Computed values

At the r2SCAN level, Ti3CBi (Cmcm) shows a modulus of rigidity of 56.4 GPa, a Young's modulus E of 146 GPa, a Poisson's ratio of 0.30, a calculated density of 7.49 g cm⁻³, a bulk modulus under hydrostatic loading of 110 GPa and a universal anisotropy index (5G_V/GR + KV/KR − 6) of 2.1. At the r2SCAN level, Ga4Pd3NiLa2 (P-4m2) shows a La 5d partial density of states at the Fermi level per eV per La atom of 0.87, a La 4f partial density of states at the Fermi level per eV per La atom of 0.090, a Ni 3d partial density of states at the Fermi level per eV per Ni atom of 0.71, a Pd 4d partial density of states at the Fermi level per eV per Pd atom of 0.21, a Ga 4s partial density of states at the Fermi level per eV per Ga atom of 0.052 and a Ga 4p partial density of states at the Fermi level per eV per Ga atom of 0.62. At the r2SCAN level, AgPd2Sr3 (Pnma) shows a Pd 4d PDOS per atom integrated over occupied states of 9.7, a Pd 4d-band center vs. EF (occupied states) of -2.50 eV, an Ag 4d PDOS per atom integrated over occupied states of 9.9 and an Ag 4d-band center vs. EF (occupied states) of -5.21 eV. At the r2SCAN level, Mg2GaAl2 (Cmmm) shows an electric field gradient (EFG) Vzz at magnesium nuclei of -0.23 ×10²¹ V/m², a magnesium electric field gradient (EFG) asymmetry parameter of 0.87, an absolute value of the nuclear quadrupole coupling constant of magnesium of 1.10 MHz, a highest NQR transition frequency for Mg of 0.296 MHz, an electric field gradient (EFG) Vzz at gallium nuclei of 3.82 ×10²¹ V/m² and a gallium electric field gradient (EFG) asymmetry parameter of 0.17. According to HSE06, MnTa2O6 (P42/mnm) has a largest unsigned sphere-projected magnetic moment among manganese sites of 4.22 μ_B. According to r2SCAN+rVV10, ZnCs3Br5 (I4/mcm) has a dNN(Zn–Br) of 2.40 angstrom and a dNN(Cs–Br) of 3.54 angstrom. According to r2SCAN + spin-orbit coupling, molybdenum(IV) telluride (Cmce) has a SOC-induced valence-band spin splitting of 0.00 meV, a coefficient α of the SOC-induced valence-band spin splitting of 0.00 eV Å, a CB spin splitting of 0.00 meV and a spin-splitting parameter α of the conduction band of 0.00 eV Å. According to r2SCAN, TaCu2Ge (P4/mmm) has a modulus of rigidity of 83.0 GPa, a Young's modulus E of 215 GPa, a Poisson's ratio of 0.30, a calculated density of 11.3 g cm⁻³, a bulk modulus under hydrostatic loading of 176 GPa and a universal anisotropy index (5G_V/GR + KV/KR − 6) of 0.31. According to r2SCAN+rVV10, SrSn5Cl12 (C2/m) has a ΔE_hull of 98 meV/atom, an atomization energy per atom of 3.35 eV atom⁻¹, a calculated density of 3.47 g cm⁻³ and a formation energy E_f calculated with spin–orbit coupling (SOC) of -1.400 eV atom⁻¹. At the r2SCAN level, ScRh6SiP3 (P-6) shows a plasma energy of 2.23 eV, a root-mean-square Fermi velocity of 2.07 ×10⁵ m/s, a ρλ of 23.3 ×10⁻¹⁶ Ω m², a lowest plasma frequency ωp of 2.00 eV, a maximum Drude plasma frequency of 2.62 eV and a ρλ along the most favorable axis of 19.0 ×10⁻¹⁶ Ω m². At the r2SCAN+U level, Ca3Cu3As4O16 (P21/c) shows a net magnetic moment μ of 0.04 μ_B/atom. According to r2SCAN, AuCoNb2 (P4/mmm) has an electronic density of states N(EF) with SO coupling of 0.74 per eV per atom.